| crystal | symmetry | case | functional | remark | result |
|---|---|---|---|---|---|
| Cu2Al2Te3Se | C2 | Cr on Cu's site | r²SCAN+rVV10 with HSE06 band edges | - | unpaired-electron count n_unp at a net charge of +1 4; unpaired-electron count n_unp at a net charge of 0 5 |
| Ta2RuPtSn2 | I-42d | Ru vacancy | r²SCAN with HSE06 band edges | further charges may be stable | unpaired-electron count n_unp at a net charge of +2 0.00; unpaired-electron count n_unp at a net charge of +1 1 |
| GaMg2AgS4 | I-42m, No. 121 | Ga vacancy | r²SCAN with HSE06 band edges | further charges may be stable | unpaired-electron count n_unp at a net charge of +3 0.00; unpaired-electron count n_unp at a net charge of +2 1; unpaired-electron count n_unp at a net charge of +1 0.00; unpaired-electron count n_unp at a net charge of 0 1; unpaired-electron count n_unp at a net charge of -1 0.00; unpaired-electron count n_unp at a net charge of -2 1 |
| Cu2CdSiTe2S2 | Fmm2 | P on Si's site | r²SCAN with HSE06 band edges | - | unpaired-electron count n_unp at a net charge of +1 0.00; unpaired-electron count n_unp at a net charge of 0 1; unpaired-electron count n_unp at a net charge of -1 0.00 |
| Ga3AlN4 | Pm | Co on Ga's site, site 1b at 0.0 0.5 0.5 | r²SCAN with HSE06 band edges | - | unpaired-electron count n_unp at a net charge of +2 0.00; unpaired-electron count n_unp at a net charge of +1 5; unpaired-electron count n_unp at a net charge of 0 4; unpaired-electron count n_unp at a net charge of -1 3 |
| benitoite-type MgKP3O9 | - | Mg vacancy | r²SCAN with HSE06 band edges | further charges may be stable | unpaired-electron count n_unp at a net charge of -1 1; unpaired-electron count n_unp at a net charge of -2 0.00 |
| MgZnO2 | R-3m | Mg vacancy | r²SCAN with HSE06 band edges | - | unpaired-electron count n_unp at a net charge of -1 1; unpaired-electron count n_unp at a net charge of -2 0.00 |
| MgCN2 | P6_3/mmc, No. 194 | substitutional P on the N site | r²SCAN with HSE06 band edges | further charges may be stable | unpaired-electron count n_unp at a net charge of +1 1; unpaired-electron count n_unp at a net charge of 0 0.00 |
| Ga2Ca3N4 | C2/c, No. 15 | antisite Ga on the Ca sublattice, Wyckoff 4e, x = 0, y = 0.1, z = 0.25 | r²SCAN with HSE06 band edges | - | unpaired-electron count n_unp at a net charge of +1 0.00; unpaired-electron count n_unp at a net charge of 0 1; unpaired-electron count n_unp at a net charge of -1 0.00 |
| Cu2InGaS4 | I-4 | N on S's site | r²SCAN with HSE06 band edges | - | unpaired-electron count n_unp at a net charge of 0 1; unpaired-electron count n_unp at a net charge of -1 0.00 |
| Be2GeSiP4 | I-4, No. 82 | Ge vacancy | r²SCAN with HSE06 band edges | further charges may be stable | unpaired-electron count n_unp at a net charge of +2 0.00; unpaired-electron count n_unp at a net charge of +1 1; unpaired-electron count n_unp at a net charge of 0 0.00 |
| monoclinic Cu2GeS3 | - | substitutional Sb on the Ge site | r²SCAN with HSE06 band edges | further charges may be stable | unpaired-electron count n_unp at a net charge of 0 1; unpaired-electron count n_unp at a net charge of -1 0.00 |